Formula; Symmetry; Theory; Result
Ag1 Ga1 Zr1; P-62m; r2SCAN; "C11 199 GPa; C12 71.3 GPa; C13 103 GPa; C33 161 GPa; C44 90.1 GPa"
Ti2V4Al3C3; C2/c; r2SCAN; "C44 142 GPa; C55 142 GPa; C66 121 GPa; C15 0.5 GPa; C25 0.5 GPa; C35 0.3 GPa"
LiUO2(PO4)·4H2O; P4/n; r2SCAN+rVV10; "C11 103 GPa; C12 5.0 GPa; C13 19.4 GPa; C33 42.4 GPa; C44 8.3 GPa; C66 15.8 GPa"
Ho1 Pd2 Sn1; Fm-3m; r2SCAN; "C11 154 GPa; C12 107 GPa; C44 28.9 GPa"
Rh1 Sc1 Zr1; Cmcm; r2SCAN; "C44 57.7 GPa; C55 42.9 GPa; C66 64.2 GPa"
LaMgON; Pca21; r2SCAN; "C11 105 GPa; C12 85.6 GPa; C13 66.7 GPa; C22 159 GPa; C23 96.9 GPa; C33 174 GPa"
HgBeTe2; Cm; r2SCAN+rVV10; "C11 92.7 GPa; C12 25.0 GPa; C13 34.1 GPa; C22 81.0 GPa; C23 39.2 GPa; C33 88.2 GPa"
Ag7NbS6; Pc; r2SCAN; C46 -2.9 GPa
Na2Re3S6; C2/c; r2SCAN; "C44 37.4 GPa; C55 15.3 GPa; C66 21.9 GPa; C15 -2.8 GPa; C25 0.1 GPa; C35 -0.9 GPa"
RbCuNb3Cl9; P-1; r2SCAN; "C44 15.4 GPa; C55 12.6 GPa; C66 12.3 GPa; C14 1.4 GPa; C15 4.9 GPa; C16 1.6 GPa"
In1 S1; R3m; r2SCAN+rVV10; "C11 83.2 GPa; C12 28.6 GPa; C13 13.9 GPa; C33 34.2 GPa; C44 11.4 GPa; C14 3.3 GPa"
Ca2 Si3 Zn2; Cmcm; r2SCAN; "C44 52.9 GPa; C55 45.2 GPa; C66 36.7 GPa"
As1 Bi1 Cr1 O6; C2; r2SCAN+U; "C44 60.8 GPa; C55 77.9 GPa; C66 63.7 GPa; C15 31.5 GPa; C25 -26.2 GPa; C35 8.6 GPa"
vacancy-ordered double perovskite Cs2PtBr6; Fm-3m; r2SCAN+rVV10; "C11 23.7 GPa; C12 11.5 GPa; C44 11.5 GPa"
Sc1 Y2; C2/m; r2SCAN; "C44 30.0 GPa; C55 28.6 GPa; C66 29.2 GPa; C15 -3.6 GPa; C25 8.9 GPa; C35 1.1 GPa"
Mg1 Mn4 O22 Si8; P1; r2SCAN+U; "C44 32.3 GPa; C55 41.3 GPa; C66 43.4 GPa; C14 -9.0 GPa; C15 15.0 GPa; C16 11.3 GPa"
Au1 I6 Rb1; P-1; r2SCAN+rVV10; "C24 -0.7 GPa; C25 -4.3 GPa; C26 -3.3 GPa; C34 -1.6 GPa; C35 -2.9 GPa; C36 3.3 GPa"
Ge2 In3 La2; C2/m; r2SCAN; "C44 54.1 GPa; C55 37.5 GPa; C66 35.0 GPa; C15 5.4 GPa; C25 -4.0 GPa; C35 3.0 GPa"
Al6 Mn6 Y1; Imm2; r2SCAN; "C44 76.8 GPa; C55 73.8 GPa; C66 71.2 GPa"
F1 Ge1 La1 Rh1; P4/nmm; r2SCAN; "C11 195 GPa; C12 79.7 GPa; C13 84.5 GPa; C33 132 GPa; C44 65.3 GPa; C66 75.7 GPa"
La4FeGa3O12; P-1; r2SCAN+U; "C11 325 GPa; C12 116 GPa; C13 146 GPa; C22 275 GPa; C23 110 GPa; C33 274 GPa"
Hf2 N2 O1; P1; r2SCAN; "C11 383 GPa; C12 154 GPa; C13 152 GPa; C22 372 GPa; C23 149 GPa; C33 369 GPa"
β-Ni2As2O7; C2/m; r2SCAN+U; C46 1.0 GPa
ZrTi2Ni3PdAs4; Pm; r2SCAN; "C44 76.1 GPa; C55 64.4 GPa; C66 75.6 GPa; C15 5.4 GPa; C25 2.6 GPa; C35 4.6 GPa"
B1 Cr1 Mo1; Pnma; r2SCAN; "C44 221 GPa; C55 161 GPa; C66 219 GPa"
Al9 Rh2; P2_1/c; r2SCAN; "C11 222 GPa; C12 75.6 GPa; C13 50.8 GPa; C22 227 GPa; C23 63.2 GPa; C33 217 GPa"
SrIrO4; Cmc21; r2SCAN; "C11 338 GPa; C12 73.0 GPa; C13 99.1 GPa; C22 123 GPa; C23 61.5 GPa; C33 182 GPa"
Cu1 Nb1 Ni1 Ru1; Pmmm; r2SCAN; "C44 132 GPa; C55 132 GPa; C66 136 GPa"
O9 P2 Pb4; P2_1/c; r2SCAN; C46 3.8 GPa
Ag1 Ba1 In1; C2/m; r2SCAN; "C44 10.4 GPa; C55 14.2 GPa; C66 10.5 GPa; C15 2.6 GPa; C25 4.8 GPa; C35 -9.0 GPa"
low-temperature Ag7PS6 argyrodite; -; r2SCAN; "C11 65.0 GPa; C12 41.1 GPa; C44 15.5 GPa"
As1 Cu3 S4; Pmn2_1; r2SCAN; "C11 129 GPa; C12 61.3 GPa; C13 44.6 GPa; C22 131 GPa; C23 46.7 GPa; C33 169 GPa"